Calculated properties

1. gamma-Nb4N3 (space group I4/mmm), Co substituting for Nb (4-fold site), 25% Co: r2SCAN+rVV10 density of states N(E) averaged over approximately EF ± 0.4 eV 0.633 states/eV per atom
2. baddeleyite-type TiO2 (space group P21/c), W substituting for Ti, 1 in 8: r2SCAN unit cell dimension a 4.830 Å, unit-cell parameter b 4.888 Å, lattice constant c 5.046 Å, mean dopant–neighbour distance over the 7 closest atoms 2.027 Å, per-atom volume change ΔV/V0 0.910 %
3. rhombohedral ZrHf3C2N2 (space group R3m): vdW-DF-cx (remark: doubtful: it includes the strain energy of another functional's geometry) ΔHf -1.7 eV/atom
4. tetragonal GaInCa2N2 (space group P4mm): AM05 (remark: doubtful) density of states N(E) averaged over approximately EF ± 0.4 eV 0.124 states/eV per atom
5. CsHIF7 (space group P-1), K substituting for Cs, 1 in 4: LDA (remark: doubtful: it includes the strain energy of another functional's geometry) ΔE_sub 0.3 eV
6. monoclinic Pt2Nb3TiTa2 (space group C2): MACE-MPA-0 (machine-learned potential) bulk modulus B 228 GPa
7. MAX-phase GaTi2N, indium-for-gallium substitution (InGa), 1 in 8: HSE06 density of states N(E) averaged over approximately EF ± 0.4 eV 0.313 states/eV per atom
8. orthorhombic WTa2HfSi2 (space group Fmm2), germanium-for-silicon substitution (GeSi), 1 in 12: PBEsol ΔE_sub 0.8 eV
9. monoclinic Sn2Pb3S2Te3(010) surface (space group Cm), 8.7 Å film: HSE06 calculated minimum direct band gap 1.344 eV
10. tetragonal InZnAg2 (space group I4/mmm), copper-for-silver substitution (CuAg), 1 in 16: r2SCAN unit cell dimension a 4.200 Å, lattice constant c 7.973 Å, mean dopant–neighbour distance over the 12 closest atoms 2.861 Å, per-atom volume change ΔV/V0 -1.110 %
11. Mg2PN3 (space group Cmc21), In substituting for Mg, 1 in 16: BLYP net spin magnetic moment per cell 0.999 μB, highest spin moment of any atom 0.255 μB
12. tetragonal Ti2HfSi2 (space group P4/mbm), neutral carbon at an interstitial site (C_i), 30-atom cell, from the pure elements: HSE06 (remark: doubtful: it includes the strain energy of another functional's geometry) ΔEf 0.0 eV
13. orthorhombic LiKO(001) surface (space group Cmce), 9.6 Å film: GW (G0W0@PBE) calculated VBM–CBM gap 4.0 eV
14. trigonal TiSi3C4 (space group P3m1), tantalum-for-titanium substitution (TaTi) (site 2 of 2), 12.5% Ta: mTASK net spin magnetic moment per cell 1 μB, highest spin moment of any atom 0.162 μB
15. YScB4 (space group P6/mmm), Zr substituting for Y, 1 in 9: PET-OMat-S (machine-learned potential) ΔE_sub -1.1 eV
16. Ti3CoS6 (space group R-3), neutral Ti vacancy (site 1 of 2), 30-atom cell: r2SCAN mean radial displacement of the defect's first coordination shell (positive outward) -0.021 Å, greatest distance moved by any host atom 0.087 Å
17. rhombohedral Sn3Ni2 (space group R-3c): PBEsol lowest optical phonon frequency at Γ (imaginary shown as negative) 40.03 1/cm
18. orthorhombic Pd2Mg5Sr (space group Immm): PBEsol mean atomic volume 23 Å^3/atom
19. monoclinic Mo2WS5Te (space group Cm): r2SCAN+D3(BJ) orientationally averaged effective hole mass (harmonic average) 0.844 m0
20. Pb3CdTe4 (space group R-3m), (11-20) surface, 6.7 Å film: r2SCAN surface energy γ 0.4 J/m²
21. trigonal MgCa2O3 (space group P-3m1): HSE06 calculated largest energy gap near the Fermi level 5.738 eV, calculated HOMO-LUMO gap 5.738 eV
22. orthorhombic InBi3Se6 (space group Cmc21): r2SCAN orientationally averaged effective hole mass (harmonic average) 0.516 m0
23. BiSeCl (space group Pnma): r2SCAN+D3(BJ) electron effective mass 0.38 m0
24. HfPtS4 (space group P-3m1), neutral Pt vacancy, 24-atom cell, from the pure elements: r2SCAN+D3(BJ) ΔEf 4.1 eV